With HSE06 with spin–orbit coupling, we obtain for holes in the valence band of Al2TeS2 (I4_1md) a maximum power factor per unit relaxation time (PF/τ) at 300 K of 14 ×10¹⁰ W/(m K² s), a maximum power factor per unit relaxation time (PF/τ) at 600 K of 18 ×10¹⁰ W/(m K² s) and a maximum power factor per unit relaxation time (PF/τ) at 900 K of 20 ×10¹⁰ W/(m K² s). With HSE06 with spin–orbit coupling, we obtain for holes in the valence band of Ir2Ba3H12 (P-3m1) (remark: The holes are so heavy that they may hop rather than move in bands, which the calculation assumes) a maximum power factor per unit relaxation time (PF/τ) at 300 K of 5.1 ×10¹⁰ W/(m K² s), a maximum power factor per unit relaxation time (PF/τ) at 600 K of 4.1 ×10¹⁰ W/(m K² s) and a maximum power factor per unit relaxation time (PF/τ) at 900 K of 3.2 ×10¹⁰ W/(m K² s). Calculations on electrons in YTiO3F (C2/m) with HSE06 with spin–orbit coupling (remark: The electrons are so heavy that they may hop rather than move in bands, which the calculation assumes) yield a maximum power factor per unit relaxation time (PF/τ) at 300 K of 12 ×10¹⁰ W/(m K² s), a maximum power factor per unit relaxation time (PF/τ) at 600 K of 15 ×10¹⁰ W/(m K² s) and a maximum power factor per unit relaxation time (PF/τ) at 900 K of 16 ×10¹⁰ W/(m K² s). With HSE06 with spin–orbit coupling, we obtain for electron transport in Al2GaScO6 (C2/c) a maximum power factor per unit relaxation time (PF/τ) at 300 K of 2.6 ×10¹⁰ W/(m K² s), a maximum power factor per unit relaxation time (PF/τ) at 600 K of 9.7 ×10¹⁰ W/(m K² s) and a maximum power factor per unit relaxation time (PF/τ) at 900 K of 18 ×10¹⁰ W/(m K² s).